{"formula": "SrCa2Ga", "sg": "P4mm", "xc": "r2SCAN", "crystal density [g cm⁻³]": 2.746, "mean NN distance [angstrom]": 3.380, "unit cell dimension a [angstrom]": 3.839, "lattice constant c [angstrom]": 9.746, "Ga-site bond length averaged over the 8 nearest neighbours [angstrom]": 3.260}
{"formula": "BaCuGe3", "sg": "I4mm", "xc": "r2SCAN", "crystal density [g cm⁻³]": 6.563, "mean NN distance [angstrom]": 2.710, "unit cell dimension a [angstrom]": 4.553, "lattice constant c [angstrom]": 10.22, "⟨d_NN⟩ for Ge [angstrom]": 2.541}
{"formula": "In5BAs2Sb4", "sg": "P3m1", "xc": "r2SCAN", "crystal density [g cm⁻³]": 5.516, "mean NN distance [angstrom]": 2.621, "unit cell dimension a [angstrom]": 4.427, "lattice constant c [angstrom]": 21.67, "B-site bond length averaged over the 4 nearest neighbours [angstrom]": 2.475}
{"formula": "Sr4OSe3", "sg": "P4/mmm", "xc": "r2SCAN", "crystal density [g cm⁻³]": 4.479, "mean NN distance [angstrom]": 2.834, "unit cell dimension a [angstrom]": 4.323, "lattice constant c [angstrom]": 11.97, "O-site bond length averaged over the 6 nearest neighbours [angstrom]": 2.910}
{"formula": "MoZrSnSe6", "sg": "R3", "xc": "r2SCAN+rVV10", "crystal density [g cm⁻³]": 5.824, "mean NN distance [angstrom]": 2.582, "unit cell dimension a [angstrom]": 6.572, "lattice constant c [angstrom]": 17.83, "Mo-site bond length averaged over the 6 nearest neighbours [angstrom]": 2.561}
{"formula": "Ca5As7P", "sg": "Cm", "xc": "r2SCAN", "crystal density [g cm⁻³]": 3.864, "mean NN distance [angstrom]": 2.591, "unit cell dimension a [angstrom]": 7.152, "length of lattice vector b [angstrom]": 12.33, "lattice constant c [angstrom]": 7.746, "β (conventional cell) [°]": 108.0}
{"formula": "InAl3N4", "sg": "P3m1", "xc": "r2SCAN", "crystal density [g cm⁻³]": 4.497, "mean NN distance [angstrom]": 1.909, "unit cell dimension a [angstrom]": 3.203, "lattice constant c [angstrom]": 10.46, "In-site bond length averaged over the 4 nearest neighbours [angstrom]": 2.099}
{"formula": "Nb4Ti2Mo3", "sg": "P-3m1", "xc": "r2SCAN", "crystal density [g cm⁻³]": 8.318, "mean NN distance [angstrom]": 2.720, "unit cell dimension a [angstrom]": 4.591, "lattice constant c [angstrom]": 8.260, "Ti-site bond length averaged over the 8 nearest neighbours [angstrom]": 2.797}